DFT results

According to transition-state theory on PBE0-D3(BJ), the gas-phase reaction SiH3(NEt2) + HF → SiH3F + HNEt2 (remark: not checked against measurements; the barrier from the reactants' complex may be much higher) has a log10 of the pseudo-first-order rate coefficient (s⁻¹) at 200 °C under 100 Pa of the co-reactant of 1.5, a log10 of the pseudo-first-order rate coefficient (s⁻¹) at 300 °C under 100 Pa of the co-reactant of 1.6 and a log10 of the pseudo-first-order rate coefficient (s⁻¹) at 400 °C under 100 Pa of the co-reactant of 1.7. According to transition-state theory on CCSD(T)//PBE0-D3(BJ), the gas-phase reaction Sn(OMe)4 + HF → SnF(OMe)3 + MeOH (remark: not checked against measurements; the saddle lies below the separated products; the reactants first form a complex; the barrier from the reactants' complex may be much higher) has a log10 of the pseudo-first-order rate coefficient (s⁻¹) at 200 °C under 100 Pa of the co-reactant of 5.7, a log10 of the pseudo-first-order rate coefficient (s⁻¹) at 300 °C under 100 Pa of the co-reactant of 5.2 and a log10 of the pseudo-first-order rate coefficient (s⁻¹) at 400 °C under 100 Pa of the co-reactant of 4.8. According to transition-state theory on ωB97M(2)//ωB97M-V, the gas-phase reaction Mo(NtBu)2(NMe2)2 + SiH4 → Mo(NtBu)2H(NMe2) + SiH3(NMe2) (remark: not checked against measurements; a lower saddle may have been missed) has a log10 of the pseudo-first-order rate coefficient (s⁻¹) at 200 °C under 100 Pa of the co-reactant of -3.6, a log10 of the pseudo-first-order rate coefficient (s⁻¹) at 300 °C under 100 Pa of the co-reactant of -2.8 and a log10 of the pseudo-first-order rate coefficient (s⁻¹) at 400 °C under 100 Pa of the co-reactant of -2.2. According to transition-state theory on ωB97M(2)//PBE0-D3(BJ), the gas-phase reaction InCp + NH3 → In(NH2) + CpH (remark: not checked against measurements; the saddle lies below the separated products; the barrier from the reactants' complex may be much higher) has a log10 of the pseudo-first-order rate coefficient (s⁻¹) at 200 °C under 100 Pa of the co-reactant of -10.1, a log10 of the pseudo-first-order rate coefficient (s⁻¹) at 300 °C under 100 Pa of the co-reactant of -7.8 and a log10 of the pseudo-first-order rate coefficient (s⁻¹) at 400 °C under 100 Pa of the co-reactant of -6.2. At the transition-state theory on ωB97M-V//PBE0-D3(BJ) level, the gas-phase reaction La(iPrCp)3 + HF → La(iPrCp)2F + iPrCpH (remark: not checked against measurements; the saddle lies below the separated products; the reactants first form a complex; the barrier from the reactants' complex may be much higher) shows a log10 of the pseudo-first-order rate coefficient (s⁻¹) at 200 °C under 100 Pa of the co-reactant of 4.5, a log10 of the pseudo-first-order rate coefficient (s⁻¹) at 300 °C under 100 Pa of the co-reactant of 4.2 and a log10 of the pseudo-first-order rate coefficient (s⁻¹) at 400 °C under 100 Pa of the co-reactant of 3.9. At the transition-state theory on CCSD(T)//PBE0-D3(BJ) level, the gas-phase reaction SiBr4 + HF → SiFBr3 + HBr (remark: not checked against measurements; the barrier from the reactants' complex may be much higher) shows a log10 of the pseudo-first-order rate coefficient (s⁻¹) at 200 °C under 100 Pa of the co-reactant of -11.3, a log10 of the pseudo-first-order rate coefficient (s⁻¹) at 300 °C under 100 Pa of the co-reactant of -8.7 and a log10 of the pseudo-first-order rate coefficient (s⁻¹) at 400 °C under 100 Pa of the co-reactant of -6.9. According to transition-state theory on ωB97M-V//PBE0-D3(BJ), the gas-phase reaction Mo(EtCp)(CO)2(NO) + H2 → MoH(CO)2(NO) + EtCpH (remark: not checked against measurements; the saddle lies below the separated products; oxidative addition wasn't searched) has a log10 of the pseudo-first-order rate coefficient (s⁻¹) at 200 °C under 100 Pa of the co-reactant of -23.4, a log10 of the pseudo-first-order rate coefficient (s⁻¹) at 300 °C under 100 Pa of the co-reactant of -18.6 and a log10 of the pseudo-first-order rate coefficient (s⁻¹) at 400 °C under 100 Pa of the co-reactant of -15.3. According to transition-state theory on r²SCAN-D4//PBE0-D3(BJ), the gas-phase reaction Mo(NtBu)2(NMe2)2 + NH3 → Mo(NtBu)2(NH2)(NMe2) + HNMe2 (remark: not checked against measurements; the barrier from the reactants' complex may be much higher) has a log10 of the pseudo-first-order rate coefficient (s⁻¹) at 200 °C under 100 Pa of the co-reactant of -2.6, a log10 of the pseudo-first-order rate coefficient (s⁻¹) at 300 °C under 100 Pa of the co-reactant of -1.7 and a log10 of the pseudo-first-order rate coefficient (s⁻¹) at 400 °C under 100 Pa of the co-reactant of -1.1. According to transition-state theory on ωB97M-V//PBE0-D3(BJ), the gas-phase reaction In(iPr-amd) + H2O → In(OH) + HiPr-amd (iPr-amd: N,N'-diisopropylacetamidinato) (remark: not checked against measurements; the saddle lies below the separated products; the reactants first form a complex; the barrier from the reactants' complex may be much higher) has a log10 of the pseudo-first-order rate coefficient (s⁻¹) at 200 °C under 100 Pa of the co-reactant of 3.5, a log10 of the pseudo-first-order rate coefficient (s⁻¹) at 300 °C under 100 Pa of the co-reactant of 3.1 and a log10 of the pseudo-first-order rate coefficient (s⁻¹) at 400 °C under 100 Pa of the co-reactant of 2.9. At the transition-state theory on PBE0-D3(BJ) level, the gas-phase reaction Mo(NEtMe)6 + H2O → Mo(NEtMe)5(OH) + HNEtMe (remark: not checked against measurements; the barrier from the reactants' complex may be much higher) shows a log10 of the pseudo-first-order rate coefficient (s⁻¹) at 200 °C under 100 Pa of the co-reactant of -20.8, a log10 of the pseudo-first-order rate coefficient (s⁻¹) at 300 °C under 100 Pa of the co-reactant of -17.0 and a log10 of the pseudo-first-order rate coefficient (s⁻¹) at 400 °C under 100 Pa of the co-reactant of -14.3. According to transition-state theory on PBE0-D3(BJ), the gas-phase reaction Sn(NEt2)4 + NH3 → Sn(NH2)(NEt2)3 + HNEt2 (remark: not checked against measurements; the barrier from the reactants' complex may be much higher) has a log10 of the pseudo-first-order rate coefficient (s⁻¹) at 200 °C under 100 Pa of the co-reactant of -2.0, a log10 of the pseudo-first-order rate coefficient (s⁻¹) at 300 °C under 100 Pa of the co-reactant of -1.3 and a log10 of the pseudo-first-order rate coefficient (s⁻¹) at 400 °C under 100 Pa of the co-reactant of -0.8. According to transition-state theory on CCSD(T)//PBE0-D3(BJ), the gas-phase reaction SiH2(NEt2)2 + H2O → SiH(NEt2)2(OH) + H2 (remark: not checked against measurements; the barrier from the reactants' complex may be much higher) has a log10 of the pseudo-first-order rate coefficient (s⁻¹) at 200 °C under 100 Pa of the co-reactant of -12.3, a log10 of the pseudo-first-order rate coefficient (s⁻¹) at 300 °C under 100 Pa of the co-reactant of -9.9 and a log10 of the pseudo-first-order rate coefficient (s⁻¹) at 400 °C under 100 Pa of the co-reactant of -8.2. According to transition-state theory on CCSD(T)//PBE0-D3(BJ), the gas-phase reaction GaMe2(OiPr) + HF → GaMeF(OiPr) + CH4 (remark: not checked against measurements; the barrier from the reactants' complex may be much higher) has a log10 of the pseudo-first-order rate coefficient (s⁻¹) at 200 °C under 100 Pa of the co-reactant of -2.3, a log10 of the pseudo-first-order rate coefficient (s⁻¹) at 300 °C under 100 Pa of the co-reactant of -1.4 and a log10 of the pseudo-first-order rate coefficient (s⁻¹) at 400 °C under 100 Pa of the co-reactant of -0.8. At the transition-state theory on ωB97M-V//PBE0-D3(BJ) level, the gas-phase reaction SiMe3(OEt) + HF → SiMe2F(OEt) + CH4 (remark: not checked against measurements; the barrier from the reactants' complex may be much higher) shows a log10 of the pseudo-first-order rate coefficient (s⁻¹) at 200 °C under 100 Pa of the co-reactant of -11.7, a log10 of the pseudo-first-order rate coefficient (s⁻¹) at 300 °C under 100 Pa of the co-reactant of -9.2 and a log10 of the pseudo-first-order rate coefficient (s⁻¹) at 400 °C under 100 Pa of the co-reactant of -7.5. At the transition-state theory on ωB97M-V//PBE0-D3(BJ) level, the gas-phase reaction BF3 + H2S → BF2(SH) + HF (remark: not checked against measurements; the barrier from the reactants' complex may be much higher) shows a log10 of the pseudo-first-order rate coefficient (s⁻¹) at 200 °C under 100 Pa of the co-reactant of -10.6, a log10 of the pseudo-first-order rate coefficient (s⁻¹) at 300 °C under 100 Pa of the co-reactant of -8.2 and a log10 of the pseudo-first-order rate coefficient (s⁻¹) at 400 °C under 100 Pa of the co-reactant of -6.5. At the transition-state theory on ωB97M(2)//PBE0-D3(BJ) level, the gas-phase reaction Ga(NEtMe)3 + H2O → Ga(NEtMe)2(OH) + HNEtMe (remark: not checked against measurements; the reactants first form a complex; the barrier from the reactants' complex may be much higher) shows a log10 of the pseudo-first-order rate coefficient (s⁻¹) at 200 °C under 100 Pa of the co-reactant of 4.1, a log10 of the pseudo-first-order rate coefficient (s⁻¹) at 300 °C under 100 Pa of the co-reactant of 3.7 and a log10 of the pseudo-first-order rate coefficient (s⁻¹) at 400 °C under 100 Pa of the co-reactant of 3.4. According to transition-state theory on PBE0-D3(BJ), the gas-phase reaction Y(OMe)3 + H2O → Y(OH)(OMe)2 + MeOH (remark: not checked against measurements; the saddle lies below the separated products; the reactants first form a complex; the barrier from the reactants' complex may be much higher) has a log10 of the pseudo-first-order rate coefficient (s⁻¹) at 200 °C under 100 Pa of the co-reactant of 6.5, a log10 of the pseudo-first-order rate coefficient (s⁻¹) at 300 °C under 100 Pa of the co-reactant of 6.7 and a log10 of the pseudo-first-order rate coefficient (s⁻¹) at 400 °C under 100 Pa of the co-reactant of 6.8. According to transition-state theory on PBE0-D3(BJ)//ωB97M-V, the gas-phase reaction InI3 + H2O → InI2(OH) + HI (remark: not checked against measurements; the saddle lies below the separated products; the barrier from the reactants' complex may be much higher) has a log10 of the pseudo-first-order rate coefficient (s⁻¹) at 200 °C under 100 Pa of the co-reactant of -5.8, a log10 of the pseudo-first-order rate coefficient (s⁻¹) at 300 °C under 100 Pa of the co-reactant of -4.1 and a log10 of the pseudo-first-order rate coefficient (s⁻¹) at 400 °C under 100 Pa of the co-reactant of -3.0. At the transition-state theory on ωB97M(2)//PBE0-D3(BJ) level, the gas-phase reaction Si3H8 + HF → SiH2(SiH3)F + SiH4 (remark: not checked against measurements; the barrier from the reactants' complex may be much higher) shows a log10 of the pseudo-first-order rate coefficient (s⁻¹) at 200 °C under 100 Pa of the co-reactant of -13.9, a log10 of the pseudo-first-order rate coefficient (s⁻¹) at 300 °C under 100 Pa of the co-reactant of -10.9 and a log10 of the pseudo-first-order rate coefficient (s⁻¹) at 400 °C under 100 Pa of the co-reactant of -8.8. At the transition-state theory on ωB97M(2)//PBE0-D3(BJ) level, the gas-phase reaction ScCp3 + H2O → ScCp2(OH) + CpH (remark: not checked against measurements; the reactants first form a complex; the barrier from the reactants' complex may be much higher) shows a log10 of the pseudo-first-order rate coefficient (s⁻¹) at 200 °C under 100 Pa of the co-reactant of 4.0, a log10 of the pseudo-first-order rate coefficient (s⁻¹) at 300 °C under 100 Pa of the co-reactant of 3.8 and a log10 of the pseudo-first-order rate coefficient (s⁻¹) at 400 °C under 100 Pa of the co-reactant of 3.7. At the transition-state theory on ωB97M-V level, the gas-phase reaction CoCp(CO)2 + NH3 → Co(NH2)(CO)2 + CpH (remark: not checked against measurements; the products need a change of spin; the barrier from the reactants' complex may be much higher) shows a log10 of the pseudo-first-order rate coefficient (s⁻¹) at 200 °C under 100 Pa of the co-reactant of -18.9, a log10 of the pseudo-first-order rate coefficient (s⁻¹) at 300 °C under 100 Pa of the co-reactant of -15.2 and a log10 of the pseudo-first-order rate coefficient (s⁻¹) at 400 °C under 100 Pa of the co-reactant of -12.5. At the transition-state theory on CCSD(T)//PBE0-D3(BJ) level, the gas-phase reaction Te(tBu)2 + HF → Te(tBu)F + isobutane (remark: not checked against measurements; the barrier from the reactants' complex may be much higher) shows a log10 of the pseudo-first-order rate coefficient (s⁻¹) at 200 °C under 100 Pa of the co-reactant of -20.4, a log10 of the pseudo-first-order rate coefficient (s⁻¹) at 300 °C under 100 Pa of the co-reactant of -16.3 and a log10 of the pseudo-first-order rate coefficient (s⁻¹) at 400 °C under 100 Pa of the co-reactant of -13.4. At the transition-state theory on ωB97M-V//PBE0-D3(BJ) level, the gas-phase reaction AlMe2Cl + H2O → AlMeCl(OH) + CH4 (remark: not checked against measurements; the reactants first form a complex; the barrier from the reactants' complex may be much higher) shows a log10 of the pseudo-first-order rate coefficient (s⁻¹) at 200 °C under 100 Pa of the co-reactant of 3.3, a log10 of the pseudo-first-order rate coefficient (s⁻¹) at 300 °C under 100 Pa of the co-reactant of 3.1 and a log10 of the pseudo-first-order rate coefficient (s⁻¹) at 400 °C under 100 Pa of the co-reactant of 3.1. At the transition-state theory on PBE0-D3(BJ) level, the gas-phase reaction Ag(dmap) + H2O → Ag(OH) + Hdmap (dmap: 1-dimethylamino-2-propoxo) (remark: not checked against measurements; the saddle lies below the separated products; the reactants first form a complex; the barrier from the reactants' complex may be much higher) shows a log10 of the pseudo-first-order rate coefficient (s⁻¹) at 200 °C under 100 Pa of the co-reactant of 4.1, a log10 of the pseudo-first-order rate coefficient (s⁻¹) at 300 °C under 100 Pa of the co-reactant of 4.8 and a log10 of the pseudo-first-order rate coefficient (s⁻¹) at 400 °C under 100 Pa of the co-reactant of 5.2. At the transition-state theory on ωB97M-V//PBE0-D3(BJ) level, the gas-phase reaction LiCp + H2O → Li(OH) + CpH (remark: not checked against measurements; the saddle lies below the separated products; the barrier from the reactants' complex may be much higher) shows a log10 of the pseudo-first-order rate coefficient (s⁻¹) at 200 °C under 100 Pa of the co-reactant of -1.1, a log10 of the pseudo-first-order rate coefficient (s⁻¹) at 300 °C under 100 Pa of the co-reactant of 0.2 and a log10 of the pseudo-first-order rate coefficient (s⁻¹) at 400 °C under 100 Pa of the co-reactant of 0.8. At the transition-state theory on ωB97M(2)//PBE0-D3(BJ) level, the gas-phase reaction SiH2(NMe2)2 + NH3 → SiH2(NH2)(NMe2) + HNMe2 (remark: not checked against measurements; the barrier from the reactants' complex may be much higher) shows a log10 of the pseudo-first-order rate coefficient (s⁻¹) at 200 °C under 100 Pa of the co-reactant of -10.6, a log10 of the pseudo-first-order rate coefficient (s⁻¹) at 300 °C under 100 Pa of the co-reactant of -8.4 and a log10 of the pseudo-first-order rate coefficient (s⁻¹) at 400 °C under 100 Pa of the co-reactant of -6.9. According to transition-state theory on ωB97M(2)//PBE0-D3(BJ), the gas-phase reaction ZnMe2 + HF → ZnMeF + CH4 (remark: not checked against measurements; the barrier from the reactants' complex may be much higher) has a log10 of the pseudo-first-order rate coefficient (s⁻¹) at 200 °C under 100 Pa of the co-reactant of -0.8, a log10 of the pseudo-first-order rate coefficient (s⁻¹) at 300 °C under 100 Pa of the co-reactant of 0.0 and a log10 of the pseudo-first-order rate coefficient (s⁻¹) at 400 °C under 100 Pa of the co-reactant of 0.6. At the transition-state theory on ωB97M-V//PBE0-D3(BJ) level, the gas-phase reaction SiMe3(NMe2) + H2O → SiMe2(NMe2)(OH) + CH4 (remark: not checked against measurements; the barrier from the reactants' complex may be much higher) shows a log10 of the pseudo-first-order rate coefficient (s⁻¹) at 200 °C under 100 Pa of the co-reactant of -18.9, a log10 of the pseudo-first-order rate coefficient (s⁻¹) at 300 °C under 100 Pa of the co-reactant of -15.3 and a log10 of the pseudo-first-order rate coefficient (s⁻¹) at 400 °C under 100 Pa of the co-reactant of -12.7. At the transition-state theory on ωB97M(2)//PBE0-D3(BJ) level, the gas-phase reaction SiMeCl3 + H2O → SiCl3(OH) + CH4 (remark: not checked against measurements; the barrier from the reactants' complex may be much higher) shows a log10 of the pseudo-first-order rate coefficient (s⁻¹) at 200 °C under 100 Pa of the co-reactant of -19.2, a log10 of the pseudo-first-order rate coefficient (s⁻¹) at 300 °C under 100 Pa of the co-reactant of -15.4 and a log10 of the pseudo-first-order rate coefficient (s⁻¹) at 400 °C under 100 Pa of the co-reactant of -12.8. At the transition-state theory on ωB97M(2)//PBE0-D3(BJ) level, the gas-phase reaction GaEt3 + H2S → GaEt2(SH) + C2H6 (remark: not checked against measurements; the barrier from the reactants' complex may be much higher) shows a log10 of the pseudo-first-order rate coefficient (s⁻¹) at 200 °C under 100 Pa of the co-reactant of -2.8, a log10 of the pseudo-first-order rate coefficient (s⁻¹) at 300 °C under 100 Pa of the co-reactant of -1.9 and a log10 of the pseudo-first-order rate coefficient (s⁻¹) at 400 °C under 100 Pa of the co-reactant of -1.2. According to transition-state theory on PBE0-D3(BJ), the gas-phase reaction Sn(OMe)4 + NH3 → Sn(NH2)(OMe)3 + MeOH (remark: not checked against measurements; the saddle lies below the separated products; the reactants first form a complex; the barrier from the reactants' complex may be much higher) has a log10 of the pseudo-first-order rate coefficient (s⁻¹) at 200 °C under 100 Pa of the co-reactant of 2.5, a log10 of the pseudo-first-order rate coefficient (s⁻¹) at 300 °C under 100 Pa of the co-reactant of 2.4 and a log10 of the pseudo-first-order rate coefficient (s⁻¹) at 400 °C under 100 Pa of the co-reactant of 2.4. At the transition-state theory on ωB97M(2)//PBE0-D3(BJ) level, the gas-phase reaction Ta(OMe)5 + HF → TaF(OMe)4 + MeOH (remark: not checked against measurements; the reactants first form a complex; a lower saddle may have been missed; the barrier from the reactants' complex may be much higher) shows a log10 of the pseudo-first-order rate coefficient (s⁻¹) at 200 °C under 100 Pa of the co-reactant of 5.9, a log10 of the pseudo-first-order rate coefficient (s⁻¹) at 300 °C under 100 Pa of the co-reactant of 5.3 and a log10 of the pseudo-first-order rate coefficient (s⁻¹) at 400 °C under 100 Pa of the co-reactant of 4.8.